Computed values

optB88-vdW gives a neutral Y vacancy (next to 2 B and 4 Se) in Y5BSe4 (I4/m) (40-atom cell) an average DOS within approximately ±0.4 eV of the Fermi level of 0.313 states/eV per atom.
r2SCAN+SOC gives Au substituting for Cu (site 3 of 3) in ScHf2Cu9 (C2/m) (1 in 27) an average DOS within approximately ±0.4 eV of the Fermi level of 0.749 states/eV per atom.
r2SCAN gives a neutral Ru antisite on the Nb site in FeNbPtRu (Pmmm) (32-site supercell) an average DOS within approximately ±0.4 eV of the Fermi level of 0.663 states/eV per atom, a degree of spin polarisation around EF of -24.58 %, a total spin moment per cell of 22.98 μB and a maximum local spin moment of 3.018 μB.
HSE06 gives substitutional Mg on the Sn site in IrSn₂ (Fm3̄m) (1 out of 16) an average DOS within approximately ±0.4 eV of the Fermi level of 0.386 states/eV per atom.
PBEsol gives Sc substituting for Pt in A15 Nb3Pt (Pm-3n) (1 in 8) an average DOS within approximately ±0.4 eV of the Fermi level of 1.025 states/eV per atom.
r2SCAN gives a neutral missing Te atom (next to 4 Ni) in AuNi₅Te₈ (I4̄m2) (28-site supercell) an average DOS within approximately ±0.4 eV of the Fermi level of 0.561 states/eV per atom.
HSE06 gives substitutional Ta on the Hf site (site 2 of 3) in Hf₃InTi (Cmcm) (with 16.7% tantalum) an average DOS within approximately ±0.4 eV of the Fermi level of 0.622 states/eV per atom.
r2SCAN gives substitutional Co on the Fe site (next to 4 Fe, 3 Ni and 5 Pt) in Fe₅Ni₄Pt₄ (P1̄) (1 out of 10) an average DOS within approximately ±0.4 eV of the Fermi level of 0.751 states/eV per atom, a degree of spin polarisation around EF of -66.42 %, a total spin moment per cell of 38.76 μB and a maximum local spin moment of 3.263 μB.
HSE12s predicts that Co substituting for Mn in MnAl (Pm-3m) (1 in 16) has an average DOS within approximately ±0.4 eV of the Fermi level of 0.306 states/eV per atom, a degree of spin polarisation around EF of -31.67 %, a total spin moment per cell of 58.87 μB and a maximum local spin moment of 4.226 μB.
BLYP predicts that P substituting for Po in Ba2CuPoO6 (Fm-3m) (1 in 4) has an average DOS within approximately ±0.4 eV of the Fermi level of 0.492 states/eV per atom.
r2SCAN+rVV10 predicts that Zr6MnSn2 (P-62m) has an average DOS within approximately ±0.4 eV of the Fermi level of 0.964 states/eV per atom.
HSE06 gives substitutional Pb on the Ag site in Ag₄Sc (I4/m) (with 25% lead) (remark: doubtful: the average over energy may be far from the value at the Fermi level itself, and can even change the other way) an average DOS within approximately ±0.4 eV of the Fermi level of 0.282 states/eV per atom.
r2SCAN+D3(BJ) predicts that MoNbSe₈Ti₂ (P1) has an average DOS within approximately ±0.4 eV of the Fermi level of 0.454 states/eV per atom.
AM05 predicts that MnO₄Ti₂ (I4₁/amd) has an average DOS within approximately ±0.4 eV of the Fermi level of 0.545 states/eV per atom, a degree of spin polarisation around EF of -26.91 % and a maximum local spin moment of 4.076 μB.
r2SCAN+rVV10 gives substitutional Ta on the Ge site in Ge₃Ti₅ (P6₃/mcm) (1 out of 12) an average DOS within approximately ±0.4 eV of the Fermi level of 0.745 states/eV per atom.
HSE06 gives GaPb₇Sn (P312) an average DOS within approximately ±0.4 eV of the Fermi level of 0.406 states/eV per atom.
PBEsol gives YLu3As2SbBi (Pm) an average DOS within approximately ±0.4 eV of the Fermi level of 0.197 states/eV per atom and an enthalpy of mixing ΔH_mix from the P2/m end members Lu₄As₂SbBi and Y₄As₂SbBi of 1.015 meV atom⁻¹.
r2SCAN gives Al₂Ni₂Zn (P4/mbm) an average DOS within approximately ±0.4 eV of the Fermi level of 0.244 states/eV per atom.
r2SCAN gives UAs (Fm-3m) an average DOS within approximately ±0.4 eV of the Fermi level of 1.279 states/eV per atom, a degree of spin polarisation around EF of 78.16 % and a maximum local spin moment of 2.496 μB. Experimentally, it has an ordered moment of 1.92 μB (NaCl type, for U, type I phase, just above the 63 K moment-jump transition, neutron diffraction).
vdW-DF3-opt2 gives Al₆NbTi₅ (Immm) an average DOS within approximately ±0.4 eV of the Fermi level of 0.801 states/eV per atom.
rev-vdW-DF2 predicts that substitutional As on the Te site in HfSe₃TaTe (P3m1) (1 out of 4) has an average DOS within approximately ±0.4 eV of the Fermi level of 0.360 states/eV per atom.
r2SCAN predicts that Co₂FePd₃ (Cm) has an average DOS within approximately ±0.4 eV of the Fermi level of 0.826 states/eV per atom, a degree of spin polarisation around EF of -64.93 % and a maximum local spin moment of 3.112 μB.
TPSS gives NbPRh (Pnma) an average DOS within approximately ±0.4 eV of the Fermi level of 0.617 states/eV per atom.
HSE06 gives a neutral missing S atom (next to 1 Ag and 3 Ti) in Ag₃S₈Ti₃ (R3̄m) (28-site supercell) (remark: doubtful: the average over energy may be far from the value at the Fermi level itself, and can even change the other way) an average DOS within approximately ±0.4 eV of the Fermi level of 0.283 states/eV per atom.
HSEsol gives substitutional Pd on the Au site (next to 6 Al and 3 Sc) in AlAuSc (P6̄2c) (1 out of 12) (remark: doubtful: the cells may differ in a second way, such as a distortion that only some of them made, so their differences needn't come from the stated change) an average DOS within approximately ±0.4 eV of the Fermi level of 0.207 states/eV per atom.
HSE06 predicts that a neutral Cr antisite on the S site (next to 3 Cr and 1 Zn) in AgCr₄S₈Zn (I4̄m2) (28-site supercell) has an average DOS within approximately ±0.4 eV of the Fermi level of 0.047 states/eV per atom, a degree of spin polarisation around EF of 98.46 %, a total spin moment per cell of 30 μB and a maximum local spin moment of 3.725 μB.
HSE06 predicts that substitutional Se on the C site (next to 3 Hf and 3 Ti) in C₂Hf₂NTi (P3m1) (1 out of 8) has an average DOS within approximately ±0.4 eV of the Fermi level of 0.218 states/eV per atom.
HSE06 gives a neutral missing N atom (next to 6 Hf) in C₅Hf₆N₂Ti (Cm) (42-site supercell) an average DOS within approximately ±0.4 eV of the Fermi level of 0.157 states/eV per atom.
WC predicts that Cu substituting for Ag in Mg2La3Ag (P4/mmm) (1 in 4) has an average DOS within approximately ±0.4 eV of the Fermi level of 1.051 states/eV per atom.
HISS predicts that a neutral Sr vacancy in SrCo3B2 (P6/mmm) (36-atom cell) has an average DOS within approximately ±0.4 eV of the Fermi level of 0.149 states/eV per atom.
HISS predicts that a neutral Ni antisite on the Sc site in Ni₂P₂Sc (I4/mmm) (25-site supercell) has an average DOS within approximately ±0.4 eV of the Fermi level of 0.262 states/eV per atom.
r2SCAN gives BaMnCoP2 (I-4m2) an average DOS within approximately ±0.4 eV of the Fermi level of 0.580 states/eV per atom, a shear modulus (VRH average) of 59.16 GPa, a VRH Young's modulus of 147.1 GPa, an elastic stiffness constant C11 of 199.4 GPa, an elastic stiffness constant C12 of 59.90 GPa and an elastic stiffness constant C13 of 60.86 GPa.